{"formula": "amorphous InGaZnO4 (cooled at 270 K/ps)", "case": "O atom (bonded to 1 In, 1 Ga and 2 Zn; 3.46 Å from the defect) at interstitial H (charge +1; as a hydroxyl; nearest metals Ga at 2.3 Å, Zn at 2.5 Å, Zn at 2.7 Å, In at 2.8 Å and In at 3.5 Å)", "xc": "r2SCAN", "remark": "not checked against measurements; a learned potential made the glass; includes a lasting rearrangement of the glass; without the cell's charged background, about 0.2 eV higher per unit of positive charge; with the core hole its sign may differ", "initial-state O 1s binding-energy shift (relative to its element's mean in the defect-free film) [eV]": 0.09, "initial-state O 1s binding-energy shift (relative to the same atom without the defect) [eV]": 0.04}